Calculated properties

We ran LDA on r2SCAN+rVV10 geometries on a substrate-free Hf0.5Zr0.5O2 film 6 cation layers thick, cut parallel to the (-111) plane of the monoclinic P21/c crystal (Hf and Zr in alternate planes, bare, doped with 1 Y for Hf and 1 interstitial H per 44 Å² cell, dopants in the second cation layer) (remark: not checked against measurements) and found that its solution energy (taking up bixbyite Y2O3 and H2O and giving off monoclinic HfO2) is -0.230 eV per Y and its change on doping in the vacuum-level step (face near the dopants minus far face) is 0.08 eV.

We ran LDA on r2SCAN+rVV10 geometries on the 6-cation-layer rutile (P42/mnm) GeO2(110) slab in vacuum (2 × 1 lateral supercell, no passivation, Y_Ge ×2 and V_O ×1 per 36 Å² cell, dopants in the mid-slab layers) (remark: not checked against measurements) and found that its solution energy (taking up bixbyite Y2O3 and giving off rutile GeO2) is 1.479 eV per Y and its magnitude of the change on doping in the vacuum-level step is 0.41 eV.